Calculated properties

| Compound | Symmetry | Case | experiment | Functional | Calculated E_gap [eV] |
|---|---|---|---|---|---|
| Al1 Te1 | R-3m, #166 | +0.75% equibiaxial strain in (0001) | - | GW (G0W0 from PBEsol) | 1.6 |
| In5 N2 P2 Sb1 | Cm, #8 | - | - | DFT-HSE06 | 0.0 |
| Nb2 Sb1 Ti1 | Ama2, #40 | - | - | DFT (LDA) | 0.0 |
| ZnAl2O4 spinel | Fd-3m, #227 | -2.25% strain along the [111] axis, no transverse cell relaxation | - | DD-PBE0 | 7.4 |
| Cd1 Mg3 S3 Se1 | Cm, #8 | - | - | DD-r²SCANH | 4.3 |
| Ga1 Ru2 Ti3 | P4/mmm, #123 | - | - | DFT-HSE06 | 0.0 |
| BaSrMgAs2 | Cmc21 | - | - | DFT-PBEsol | 0.9 |
| Ca1 P2 Ru2 | I4/mmm, #139 | cell parameters taken from YbRu2P2 | - | DFT-PBEsol | 0.0 |
| Mg3 O5 Sr2 | Immm, #71 | under uniaxial strain of +0.8% in the [001] direction | - | AK13 | 3.6 |
| Br1 Ca2 Sb1 | P4/mmm, #123 | - | - | DFT-HSE06 | 0.7 |
| Ge3 Si5 V2 W2 | P4mm, #99 | - | - | DFT-PBEsol | 0.0 |
| Ba1 Ge1 Sr1 Zn1 | Amm2, #38 | cell parameters taken from BaSrSnGe | - | DFT-HSE06 | 0.0 |
| Al1 As1 Ba2 O6 | Fm-3m, #225 | - | - | DD-r²SCANH | 3.1 |
| Cd1 Hg1 Se4 Zn2 | P3m1, #156 | under +2.25% shear between [11-20] and [1-100] | - | DD-PBE0 | 0.9 |
| Mg1 O2 Zn1 | C2/m, #12 | under uniaxial strain of -1% in the [010] direction | Mg0.5Zn0.5O (alloy): band gap 4.5 eV (film, metastable solid solution) | HSEsol | 3.9 |
| Hg3 Mg1 Se1 Te3 | R3m, #160 | - | - | DFT-HSE06 | 0.7 |